| Formula | Symmetry | Functional | max. AM spin splitting [eV] | Average altermagnetic spin splitting [eV] | E(lowest non-altermagnetic order) − E(lowest altermagnetic order) [meV per magnetic atom] |
|---|---|---|---|---|---|
| double perovskite Gd2NiRuO6 | - | r2SCAN+U | 0.16 | 0.041 | 1.1 |
| TlNiF5 | C2/c, No. 15 | r2SCAN+U | 0.09 | 0.016 | 0.0 |